Simulation summary

crystal & symmetry & functional & r2SCAN E$_g$ w/ SOC [eV] \\
\hline
NaAsTe$_2$ & C2, No. 5 & r²SCAN+SOC & 0.54 \\
calcium magnesium ruthenium hydride (Ca$_4$Mg$_4$Ru$_3$H$_{22}$) & P-43m, No. 215 & r²SCAN+SOC & 2.80 \\
CeOSe & P4/nmm, No. 129 & r²SCAN+SOC & 0.00 \\
NaTlSnBr6 & P-31c & r²SCAN+SOC & 1.77 \\
lithium mercury neptunium oxide (LiHgNpO$_5$) & C2/c, No. 15 & r²SCAN+SOC & 0.83 \\
PbO$_2$H$_2$ & Cm, No. 8 & r²SCAN+SOC & 2.44 \\
olivine-type CdLiPO$_4$ & - & r²SCAN+SOC & 4.06 \\
Y$_2$O$_6$S & I-42m, No. 121 & r²SCAN+SOC & 5.93 \\
Li4Ca(BO3)2 & Pnnm & r²SCAN+SOC & 5.52 \\
barium palladium oxide (BaPdO$_3$) & P6$_3$cm, No. 185 & r²SCAN+SOC & 1.90 \\
Pb3P4O13 & P-1 & r²SCAN+SOC & 4.17 \\
K$_2$Rb$_2$Sb$_2$O$_5$ & Cm, No. 8 & r²SCAN+SOC & 3.41 \\